* gaseous nPrNH2, name: propylamine: PBE0-D3(BJ)//ωB97X-D3(BJ) vertical ionization potential 9.15 eV, AIE 8.46 eV
* TiOBr + Br⁻ channel of DEA to gaseous TiOBr2: PBE0-D3(BJ)//ωB97X-D3(BJ) (remark: not checked against measurements) thermochemical reaction threshold ΔE(0 K) 0.55 eV
* polar orthorhombic (Pca21) HfO2 with Al on 6.25% of the cation sites and compensating vacancies on 1.56% of the O sites, ε = -2% (biaxial), (111) film, Hf30Al2O63 SQS supercell, uniform P reversal, spacer and polar layers trading places: HSE06 on r2SCAN+rVV10 geometries (remark: not checked against measurements; the polar phase is strongly distorted; the saddle didn't fully converge; the band's highest image may be no saddle) polarization reversal barrier 17.9 meV per formula unit
* ZrSiO4 (space group I41/amd), Cl on O's site next to a vacancy of O, in the lowest form on its migration path: DFT-r2SCAN (remark: not checked against measurements) algebraically smallest eigenvalue of Pij, the elastic dipole tensor, in the +3 charge state with EF at the valence-band edge (positive if the crystal expands) 3.9 eV, intermediate principal value of the elastic dipole tensor (positive = expansive) for charge state +3, Fermi level at the VBM 16.5 eV, largest elastic dipole eigenvalue at charge +3, Fermi energy at the valence-band maximum (positive if the lattice expands) 21.9 eV